Ge, As–Si complex (As_Ge–Si_Ge) by HSE06 hybrid DFT → binding energy (positive if they attract) (As_Ge(+1) + Si_Ge(0) → As_Ge–Si_Ge(+1)) -0.01 eV
orthorhombic Ca2VO4(010) surface [Pbam, orthorhombic], CaO termination above O by r2SCAN+U → calculated gap at face 1.45 eV
pyrite-type SiAs2(201) surface [Pa-3, cubic], As termination above As by r2SCAN meta-GGA → tensile surface stress averaged over directions 0.6 N/m
AlN, Y–Zr complex (Y_Al–Zr_Al) by r2SCAN meta-GGA → binding energy (positive if they attract) (Y_Al(0) + Zr_Al(+1) → Y_Al–Zr_Al(+1)) 0.00 eV, binding energy (positive if they attract) (Y_Al(0) + Zr_Al(0) → Y_Al–Zr_Al(0)) 0.28 eV, binding energy (positive if they attract) (Y_Al(0) + Zr_Al(-1) → Y_Al–Zr_Al(-1)) 0.61 eV
m-LaVO4(001) surface, O termination above 2 O, from the bulk band edges by HSE06 hybrid DFT → electron affinity 3.38 eV
KNdS2 [R-3m], interstitial K by r2SCAN+rVV10 with HSE06 band edges (remark: 4f levels left out) → transition level above valence band (+1/0) 3.07 eV, transition level below conduction band (+1/0) 0.06 eV
monoclinic Ca2Sb2O2Se3(110) surface [C2/m, monoclinic], Se termination above SbO by r2SCAN meta-GGA → tensile surface stress averaged over directions 0.3 N/m
Pb4Zr3TiO12 [Cm], (010) surface, ending in half a plane of Pb2Zr2O2 over O, from the bulk band edges by HSE06 hybrid DFT → electron affinity 1.47 eV
monoclinic PSe(100) surface [P21/c, monoclinic], Se termination above 2 P, from the bulk band edges by HSE06 hybrid DFT → ionization energy 6.23 eV
orthorhombic LaGaOSe2(110) surface [Pca21, orthorhombic], LaSe termination above Ga, from the bulk band edges by r2SCAN meta-GGA → ionization energy 5.29 eV
tetragonal MgCd4Te5 [I-4m2, tetragonal], Te-on-Cd antisite, Wyckoff position 4e (0, 0, 0.4), at the chemical potential limit most favorable to the defect by r2SCAN+rVV10 with HSE06 band edges (remark: further charges may be stable) → formation energy with Fermi level at valence band top (charge +2) 0.94 eV, formation energy with Fermi level at valence band top (charge +1) 1.13 eV, formation energy with Fermi level at valence band top (charge 0) 1.62 eV, formation energy with Fermi level at valence band top (charge -1) 3.06 eV, formation energy with Fermi level at valence band top (charge -2) 4.35 eV
CaY2Cu3 [P4/mmm], (100) surface, ending in half a plane of Cu over CaY2 by r2SCAN meta-GGA → surface energy 1.23 J/m²
tetragonal LaNi2Sn2(100) surface [P4/nmm, tetragonal], LaNi2Sn2 termination above LaNi2Sn2 by r2SCAN meta-GGA → tensile surface stress averaged over directions 1.9 N/m
triclinic C12H12BIN8Pb(011) surface [P-1, triclinic], I (out of CNH3I) termination above H, Pb, C (out of C2H), N, a half layer of H, CH (out of C2H), NH, C, C2N, CNH3 (out of CNH3I) and CH, from the bulk band edges by HSE06 hybrid DFT → ionization energy 5.71 eV
monoclinic HfO2 [P21/c, monoclinic], In–Cu complex (In_Hf–Cu_i) by HSE06 hybrid DFT (remark: the host may rearrange around In_Hf(+1)) → binding energy (positive if they attract) (Fermi level at the host's own trapped hole's level) 0.38 eV
orthorhombic SrCaCuSi3(010) surface [Fmmm, orthorhombic], a half layer of SrCa termination above CuSi3 by r2SCAN meta-GGA → work function 2.12 eV
α-cristobalite GeO2 [P41212], N on O's site by r2SCAN with HSE06 band edges → unpaired electrons (charge +1) 2, unpaired electrons (charge 0) 1, unpaired electrons (charge -1) 0.00
rhombohedral Sc2(CN2)3 [R-3c, rhombohedral], self-localized electron by r2SCAN meta-GGA → trapping energy 0.16 eV, level below conduction band 0.96 eV, distortion energy 0.80 eV
tetragonal ZnSiSb2 [I-42d, tetragonal], Sb-on-Zn antisite by r2SCAN+rVV10 with HSE06 band edges (remark: further charges may be stable) → unpaired electrons (charge +2) 1, unpaired electrons (charge +1) 0.00, unpaired electrons (charge -1) 0.00, unpaired electrons (charge -3) 0.00
tetragonal In2AlP3(001) surface [I-4m2, tetragonal], a half layer of In termination above P and Al, from the bulk band edges by r2SCAN meta-GGA → ionization energy 4.97 eV
monoclinic BiSb3Se6 [P21/m, monoclinic], Sn incorporated on the Bi sublattice by HSE06 hybrid DFT → transition level above valence band (0/-1) 0.00 eV, transition level below conduction band (0/-1) 0.83 eV
tetragonal MgNiO2(001) surface [P4/mmm, tetragonal], NiO termination above MgO, from the bulk band edges by r2SCAN+U → ionization energy 5.69 eV
hexagonal CaCuAs [P63/mmc, hexagonal], O incorporated on the As sublattice, under the most favorable growth conditions for the defect by r2SCAN with HSE06 band edges (remark: further charges may be stable) → formation energy with Fermi level in mid gap 3.80 eV
monoclinic Mg5ZnO6 [C2/m, monoclinic], Zn-site vacancy by HSE06 hybrid DFT → transition level above valence band (-1/-2) 0.70 eV, transition level below conduction band (-1/-2) 4.80 eV